Simulation summary

- Co1 Hf2 Pt1 [Cmcm, orthorhombic]: r²SCAN magnitude of the Co spin magnetic moment with spin-orbit coupling 1.55 μ_B
- Fe1 Ga1 Pt1 Ru1 [F-43m, cubic]: r²SCAN magnitude of the Fe spin magnetic moment with spin-orbit coupling 3.33 μ_B, magnitude of the Ru spin magnetic moment with spin-orbit coupling 0.93 μ_B, magnitude of the Pt spin magnetic moment with spin-orbit coupling 0.29 μ_B, net spin magnetisation including spin-orbit coupling 4.50 μB per formula unit
- Li4 O6 Os1 Ti1 [C2, monoclinic]: r²SCAN magnitude of the Os spin magnetic moment with spin-orbit coupling 0.92 μ_B
- Fe1 Ir2 Rh2 [Immm, orthorhombic]: r²SCAN magnitude of the Fe spin magnetic moment with spin-orbit coupling 3.07 μ_B, magnitude of the Rh spin magnetic moment with spin-orbit coupling 0.20 μ_B
- F6 Fr2 Mo1 Na1 [Fm-3m, cubic]: r2SCAN+U magnitude of the Mo spin magnetic moment with spin-orbit coupling 1.77 μ_B, net spin magnetisation including spin-orbit coupling 3.00 μB per formula unit
- CoPdPtAu [P4mm]: r²SCAN magnitude of the Co spin magnetic moment with spin-orbit coupling 2.30 μ_B, magnitude of the Pd spin magnetic moment with spin-orbit coupling 0.27 μ_B, magnitude of the Pt spin magnetic moment with spin-orbit coupling 0.33 μ_B
- H1 I1 S1 U1 [R3m, rhombohedral]: r2SCAN+rVV10 magnitude of the U spin magnetic moment with spin-orbit coupling 1.56 μ_B, net spin magnetisation including spin-orbit coupling 1.90 μB per formula unit
- Co1 Pa2 S5 Zr1 [Cmc21, orthorhombic]: r²SCAN magnitude of the Pa spin magnetic moment with spin-orbit coupling 0.54 μ_B
- As4 Ba2 Sr1 U1 [P2/m, monoclinic]: r2SCAN+rVV10 magnitude of the U spin magnetic moment with spin-orbit coupling 0.62 μ_B
- Ag2 Mn1 O6 Pu1 [R-3, rhombohedral]: r²SCAN magnitude of the Mn spin magnetic moment with spin-orbit coupling 2.56 μ_B, magnitude of the Pu spin magnetic moment with spin-orbit coupling 2.17 μ_B, net spin magnetisation including spin-orbit coupling 4.90 μB per formula unit
- C12H16I3KMnO15 [P1]: r2SCAN+U+rVV10 magnitude of the Mn spin magnetic moment with spin-orbit coupling 4.28 μ_B, net spin magnetisation including spin-orbit coupling 5.00 μB per formula unit
- double perovskite Ba2YOsO6: r²SCAN magnitude of the Os spin magnetic moment with spin-orbit coupling 1.29 μ_B
- Br6 K2 Pu1 Tl1 [P21/c, monoclinic]: r2SCAN+U magnitude of the Pu spin magnetic moment with spin-orbit coupling 4.64 μ_B, net spin magnetisation including spin-orbit coupling 4.85 μB per formula unit
- VSb3(PO4)6 [R3]: r2SCAN+U magnitude of the V spin magnetic moment with spin-orbit coupling 1.56 μ_B, net spin magnetisation including spin-orbit coupling 2.00 μB per formula unit
- Cl7 Cs3 Pa1 [Cm, monoclinic]: r2SCAN+rVV10 magnitude of the Pa spin magnetic moment with spin-orbit coupling 0.85 μ_B, net spin magnetisation including spin-orbit coupling 0.93 μB per formula unit
- Ba2 F8 Np1 [C2/m, monoclinic]: r²SCAN magnitude of the Np spin magnetic moment with spin-orbit coupling 2.46 μ_B, net spin magnetisation including spin-orbit coupling 2.88 μB per formula unit